Computed values

Calculations on NaMn7O7F [P3m1] (+1.6% uniaxial strain along [0001], other dimensions held) with PBE (remark: not the ground state) yield a ⟨dNN⟩ of 2.088 Å, a smallest first-neighbour distance of manganese of 2.059 Å and a largest Mn–ligand distance in the first coordination shell of 2.146 Å.
Calculations on ThCu2Pb2 [P4/nmm] (on the lattice of ThCu2Sn2) with r2SCAN yield a ⟨dNN⟩ of 2.708 Å and a mean first-shell distance at the Pb site of 2.607 Å.
Calculations on HfMoS4 [Pm] (on the lattice of WMoS4) with PBE+D3(BJ) yield a ⟨dNN⟩ of 2.416 Å and an average distance from the Hf site to its 6 nearest neighbors of 2.484 Å.
With PBE, we obtain for FeCoC2 [Pmc21] (on the lattice of FeCoB2) (remark: doubtful) a ⟨dNN⟩ of 1.843 Å and an average distance from the C site to its 2 nearest neighbors of 1.817 Å.
With PBEsol, we obtain for LiTl3Ga3Bi [P4mm] (+2.4% shear strain between [110] and [001]) a ⟨dNN⟩ of 2.931 Å, a smallest first-neighbour distance of bismuth of 3.016 Å and a largest Bi–ligand distance in the first coordination shell of 3.722 Å.
Calculations on PbSe [Fm-3m] (on the lattice of PbS) with LDA yield a ⟨dNN⟩ of 2.923 Å and an average distance from the Se site to its 6 nearest neighbors of 2.923 Å.
Calculations on RuCo2Si6 [P-3m1] (+3% uniaxial strain along [0001], other dimensions held) with PBEsol yield a ⟨dNN⟩ of 2.315 Å, a smallest first-neighbour distance of ruthenium of 2.449 Å and a largest Ru–ligand distance in the first coordination shell of 2.570 Å.
Calculations on TiV2Si2C5 [R3m] (on the lattice of TiMo2Si2C5) with PBE yield a ⟨dNN⟩ of 1.958 Å and an average distance from the V site to its 4 nearest neighbors of 1.987 Å.
Calculations on SrCa2F6 [I4/mmm] (+2% biaxial strain in the (001) plane, other dimensions held) with PBE yield a ⟨dNN⟩ of 2.454 Å, a smallest first-neighbour distance of fluorine of 2.443 Å and a largest F–ligand distance in the first coordination shell of 3.000 Å.
With PBEsol, we obtain for InGaN2 [P3m1] (+1% uniaxial strain along [0001], other dimensions held) a ⟨dNN⟩ of 2.017 Å, a smallest first-neighbour distance of nitrogen of 1.936 Å and a largest N–ligand distance in the first coordination shell of 2.181 Å.
With PBE, we obtain for CoFe [P-6m2] (-1.5% biaxial strain in the (0001) plane, other dimensions held) a ⟨dNN⟩ of 2.462 Å, a smallest first-neighbour distance of iron of 2.462 Å and a largest Fe–ligand distance in the first coordination shell of 2.536 Å.
With PBE, we obtain for AgInSn [Cm] (-2% biaxial strain in the (010) plane) (remark: doubtful) a ⟨dNN⟩ of 3.066 Å, a smallest first-neighbour distance of silver of 3.066 Å and a largest Ag–ligand distance in the first coordination shell of 3.133 Å.